First-principles data

triclinic BiO₅SrV (space group P1̄, #2), mobile holes (h⁺); r2SCAN + SOC; Seebeck coefficient at 600 K and a carrier concentration of 1e+18 cm⁻³ 722 μV K⁻¹; Seebeck coefficient at 600 K and a carrier concentration of 1e+19 cm⁻³ 524 μV K⁻¹; Seebeck coefficient at 600 K and a carrier concentration of 1e+20 cm⁻³ 327 μV K⁻¹; Seebeck coefficient at 600 K and a carrier concentration of 1e+21 cm⁻³ 136 μV K⁻¹
CaHf2TeO8 (space group Cmmm); HSE06; electronic contribution to the dielectric constant 3.76; real part of the refractive index 1.94; birefringence Δn 0.108; below-gap reflectance 0.102; electronic dipole polarizability 17.3 Å³ per formula unit
tetragonal HgRb₂SnTe₄ (space group I4̄2m, #121); r2SCAN+rVV10 and r2SCAN (remark: signs depend on the cell's orientation); piezoelectric matrix element d14 (strain-charge form) 12.4 pC/N; piezoelectric matrix element d36 (strain-charge form) 4.9 pC/N
CrSbTe (space group P213), at 300 K; r²SCAN; cutoff frequency for 50% of the phonon heat transport 55 cm^-1; cutoff frequency for 90% of the phonon heat transport 84 cm^-1
BaSrCa2Se4 (space group P2/m); r2SCAN+rVV10; high-frequency edge of the phonon DOS 249 cm^-1; highest LO phonon frequency at Γ 249 cm^-1; average phonon wavenumber 129 cm^-1; equivalent Debye temperature for the first phonon frequency moment 248 K; width of the widest forbidden frequency range between phonon bands 0 cm^-1; zero-point vibrational energy (ZPVE) 24.1 meV/atom
beta-FeB (space group Pnma), at 300 K; r²SCAN (remark: metallic, and in good metals electrons carry most of the heat; the lattice part leaves out scattering by electrons, so may be too high); phonon thermal conductivity 40 W/m-K; κL (isotopically pure) 41 W/m-K; lattice contribution to the thermal conductivity with 100 nm grains 22 W/m-K; lattice thermal diffusivity 11 mm²/s; constant-volume volumetric heat capacity ρc_v 3.67 MJ/(m³ K); heat-capacity-weighted relative anharmonic linewidth (% of phonon frequency) 0.68; vs expt.: thermal conductivity 12 W/(m K) (293 K)
tetragonal GdKNaO₅Ta (space group P4/nmm, #129); r²SCAN; rms displacement of Ta along c at 298 K 0.067 Å; Ta RMS displacement ⊥ c at 298 K 0.070 Å; rms displacement of O along c at 298 K 0.117 Å; O RMS displacement ⊥ c at 298 K 0.094 Å
ZrPdSn (space group F-43m); r²SCAN; maximum thickness-shear electromechanical coupling coefficient k² 0.1 %; maximum e31,f of a clamped film 0.11 C/m²; energy-harvesting figure of merit FOM_max 0.07 GPa
tetragonal CrO₄Tm (space group I4₁22, #98); r2SCAN+U (remark: without LO-TO splitting); top zone-centre optical mode 907 cm^-1
orthorhombic La₂S₅Ti (space group Pnma, #62), 300 K; r²SCAN; cutoff frequency for 50% of the phonon heat transport in 100 nm grains 58 cm^-1; cutoff frequency for 90% of the phonon heat transport in 100 nm grains 153 cm^-1
InAl2As3 (space group Cc); r²SCAN (remark: signs depend on the cell's orientation); second harmonic generation (SHG) coefficient d33 54.5 pm/V; second harmonic generation (SHG) coefficient d12 38.5 pm/V; second harmonic generation (SHG) coefficient d11 -38.3 pm/V; second harmonic generation (SHG) coefficient d32 -26.9 pm/V; second harmonic generation (SHG) coefficient d31 -26.6 pm/V; second harmonic generation (SHG) coefficient d13 0.72 pm/V
GePN3 (space group P21); r²SCAN; shortest P–N bond length 1.55 Å; shortest Ge–N bond length 1.74 Å
tetragonal AgAlO₄Si (space group I4̄, #82), conduction electrons; r2SCAN + SOC; maximum power factor per unit relaxation time (PF/τ) at 300 K 2.8 ×10¹⁰ W/(m K² s); maximum power factor per unit relaxation time (PF/τ) at 600 K 7.9 ×10¹⁰ W/(m K² s); maximum power factor per unit relaxation time (PF/τ) at 900 K 14 ×10¹⁰ W/(m K² s)
triclinic Ag₂F₈SrZn (space group P1̄, #2); r2SCAN and HSE06; frequency of the strongest IR mode 376 cm^-1; intensity of the strongest IR band 647 km/mol; infrared intensity sum 2725 km/mol; highest LO frequency of the IR-active modes 519 cm^-1
monoclinic Cr₃Te₄; PBEsol; Drude plasma energy ħω_p in the majority-spin channel 2.1 eV; density of states at the Fermi energy in the majority spin channel 0.27 per eV per atom; λ (majority spin) 0.32; majority-spin transport electron-phonon coupling constant 0.37; minority-spin plasma energy 1.4 eV; minority-spin density of states at the Fermi level 0.15 per eV per atom
orthorhombic Ag₂F₅In (space group Cmcm, #63), conduction electrons; HSE06 + SOC; Seebeck coefficient at 300 K and a carrier concentration of 1e+18 cm⁻³ -413 μV K⁻¹; Seebeck coefficient at 300 K and a carrier concentration of 1e+19 cm⁻³ -222 μV K⁻¹; Seebeck coefficient at 300 K and a carrier concentration of 1e+20 cm⁻³ -72 μV K⁻¹
Rb3K2AuBi2 (space group R-3m); r2SCAN+rVV10; Rb phonon band center 59 cm^-1; K phonon band center 104 cm^-1; Au phonon band center 63 cm^-1; Bi phonon band center 61 cm^-1
tetragonal As₄In₂SnZn (space group I4̄2m, #121); r2SCAN+rVV10; rms displacement of Zn along c at 298 K 0.116 Å; Zn RMS displacement ⊥ c at 298 K 0.116 Å; rms displacement of In along c at 298 K 0.108 Å; In RMS displacement ⊥ c at 298 K 0.108 Å; rms displacement of Sn along c at 298 K 0.098 Å; Sn RMS displacement ⊥ c at 298 K 0.099 Å
cubic Ge₆Ru₇Sc₄ (space group Im3̄m, #229); r²SCAN; ρ(300 K) 95.0 μΩ cm
trigonal CdHg₄S₅ (space group P3m1, #156); r2SCAN + SOC (remark: The undoped crystal's own electrons and holes change the coefficient by 10 μV/K or more up to 10¹⁹ per cm³ at 300 K, up to 10²⁰ at 600 K and up to 10²⁰ at 900 K, and the second set's often at heavier doping and lower temperature too. Those values, of which some even have their sign reversed, hang on the gap, and on giving electrons and holes the same relaxation time. r2SCAN usually makes a gap too narrow. HSE06 gives these bands a gap of 0.64 eV); undoped Seebeck coefficient at 300 K -135 μV K⁻¹; undoped Seebeck coefficient at 600 K -109 μV K⁻¹; undoped Seebeck coefficient at 900 K -90 μV K⁻¹
Ca3Si9B36C (space group R3m); r²SCAN; Ca phonon band center 201 cm^-1; Si phonon band center 383 cm^-1; B phonon band center 698 cm^-1; C phonon band center 773 cm^-1
tetragonal Cu₃O₄Si (space group I4̄2m, #121); HSE06; electronic contribution to the dielectric constant 8.15; real part of the refractive index 2.86; birefringence Δn 0.502; below-gap reflectance 0.232; electronic dipole polarizability 14.8 Å³ per formula unit
trigonal IrLaNiO₆ (space group P312, #149); r2SCAN+U; energy above the convex hull 42 meV/atom; density ρ 6.89 g/cm³; energy of formation including the spin-orbit interaction -1.731 eV/atom
monoclinic AuO (space group P2₁/c, #14); r²SCAN (remark: without LO-TO splitting); top zone-centre optical mode 638 cm^-1